Computed values

* am-In2O3, In atom (bonded to 5 O and 1 H; to 6 O without the defect; 2.18 Å from the defect) at an O vacancy holding two H (charge 0; as two H on metals; the missing O was bonded to 4 In; nearest metals In at 2.0 Å, In at 2.2 Å, In at 2.3 Å, In at 2.6 Å and In at 3.7 Å): LAK on r2SCAN geometries (remark: such values missed their lab check, which had only other elements; a learned potential made the glass) C_Q (e²qQ/h) of ¹¹⁵In 199 MHz
* underdense amorphous InGaZnO4 of density 4.75 g/cm³, In atom (bonded to 5 O; 3.54 Å from the defect) at an O vacancy (charge +2; the missing O was bonded to 1 In and 3 Zn; nearest metals In at 2.0 Å, Zn at 2.0 Å, Zn at 2.3 Å, Zn at 3.1 Å and Zn at 3.2 Å): r2SCAN meta-GGA (remark: such values missed their lab check, which had only other elements; a learned potential made the glass; the sign means little, as η is near 1) C_Q (e²qQ/h) of ¹¹⁵In -211 MHz, asymmetry ηQ of the quadrupole coupling tensor 0.96
* amorphous In-Zn oxide (In:Zn = 1:2), In atom (bonded to 5 O; to 6 O without the defect; 2.88 Å from the defect) at an O vacancy holding one H (charge +1; as H on metal; the missing O was bonded to 4 In; nearest metals In at 1.9 Å, In at 2.2 Å, In at 2.5 Å, Zn at 2.9 Å and In at 2.9 Å): HSE06 on r2SCAN geometries (remark: such values missed their lab check, which had only other elements; a learned potential made the glass) C_Q (e²qQ/h) of ¹¹⁵In 243 MHz
* amorphous In-Zn oxide (In:Zn = 2:1), In atom (bonded to 4 O; to 5 O without the defect; 2.55 Å from the defect) at an O vacancy holding one H (charge +1; as H on metal; the missing O was bonded to 2 In and 2 Zn; nearest metals In at 2.1 Å, Zn at 2.2 Å, Zn at 2.6 Å, In at 2.6 Å and Zn at 3.3 Å): HSE06 on r2SCAN geometries (remark: such values missed their lab check, which had only other elements; a learned potential made the glass) C_Q (e²qQ/h) of ¹¹⁵In 354 MHz
* In-Ga-Zn oxide (amorphous, 3:1:2 metal atomic ratio), In atom (bonded to 5 O; 2.41 Å from the defect) at an O vacancy (charge +2; the missing O was bonded to 4 In; nearest metals In at 2.0 Å, In at 2.3 Å, In at 2.4 Å, In at 2.4 Å and Ga at 3.3 Å): r2SCAN meta-GGA (remark: such values missed their lab check, which had only other elements; a learned potential made the glass; includes a lasting rearrangement of the glass) C_Q (e²qQ/h) of ¹¹⁵In 213 MHz, asymmetry ηQ of the quadrupole coupling tensor 0.84
* amorphous indium-gallium oxide (3:1 In:Ga), In atom (bonded to 5 O; to 6 O without the defect; 2.97 Å from the defect) at an O vacancy holding one H (charge +1; as H on metal; the missing O was bonded to 4 In; nearest metals In at 2.1 Å, In at 2.2 Å, In at 2.3 Å, In at 3.0 Å and Ga at 3.3 Å): HSE06 on r2SCAN geometries (remark: such values missed their lab check, which had only other elements; a learned potential made the glass; the sign means little, as η is near 1) C_Q (e²qQ/h) of ¹¹⁵In 293 MHz
* amorphous indium-zinc oxide (1:1 In:Zn), In atom (bonded to 5 O; 3.80 Å from the defect) at an O vacancy (charge +2; the missing O was bonded to 1 In and 3 Zn; nearest metals Zn at 2.3 Å, Zn at 2.3 Å, Zn at 2.5 Å, In at 2.5 Å and Zn at 3.0 Å): r2SCAN meta-GGA (remark: such values missed their lab check, which had only other elements; a learned potential made the glass) C_Q (e²qQ/h) of ¹¹⁵In -259 MHz, asymmetry ηQ of the quadrupole coupling tensor 0.49
* amorphous In-Zn oxide (In:Zn = 5:1), In atom (bonded to 6 O; 3.11 Å from the defect) at interstitial H (charge -1; as H on metal; nearest metals In at 1.8 Å, In at 2.6 Å, In at 2.7 Å, In at 3.0 Å and In at 3.1 Å): LAK on r2SCAN geometries (remark: such values missed their lab check, which had only other elements; a learned potential made the glass; usually not the lowest form at this charge) C_Q (e²qQ/h) of ¹¹⁵In 231 MHz
* In-Ga-Zn oxide (amorphous, 2:1:1 metal atomic ratio), In atom (bonded to 6 O; to 7 O without the defect; 2.37 Å from the defect) at an O vacancy holding one H (charge -1; as H on metal; the missing O was bonded to 3 In and 1 Zn; nearest metals Ga at 1.6 Å, In at 1.7 Å, In at 2.4 Å, Zn at 3.0 Å and In at 3.6 Å): r2SCAN meta-GGA (remark: such values missed their lab check, which had only other elements; a learned potential made the glass; metals trap two of the electrons, and in HSE06 such forms are almost never as stable as charge +1) C_Q (e²qQ/h) of ¹¹⁵In 175 MHz, asymmetry ηQ of the quadrupole coupling tensor 0.56
* In-Ga-Zn oxide (amorphous, 10:1:1 metal atomic ratio), In atom (bonded to 5 O; to 6 O without the defect; 3.17 Å from the defect) at an O vacancy (charge +2; the missing O was bonded to 3 In; nearest metals In at 2.3 Å, In at 2.3 Å, In at 2.5 Å, In at 3.1 Å and In at 3.2 Å): LAK on r2SCAN geometries (remark: such values missed their lab check, which had only other elements; a learned potential made the glass) C_Q (e²qQ/h) of ¹¹⁵In 183 MHz